Computed values

[r²SCAN] monoclinic Ba2O8P2Pd [C2/m, monoclinic]: wavenumber of the most intense infrared band = 904 1/cm, integrated intensity of the strongest infrared absorption band = 2716 km/mol, total infrared intensity = 7965 km/mol, ωLO,max = 1159 1/cm
[HSE] SmOBr [P4/nmm], holes: absolute Seebeck coefficient S(T = 600 K) at doping level N = 1e+18 cm⁻³ = 758 uV/K, absolute Seebeck coefficient S(T = 600 K) at doping level N = 1e+19 cm⁻³ = 560 uV/K, absolute Seebeck coefficient S(T = 600 K) at doping level N = 1e+20 cm⁻³ = 363 uV/K, absolute Seebeck coefficient S(T = 600 K) at doping level N = 1e+21 cm⁻³ = 173 uV/K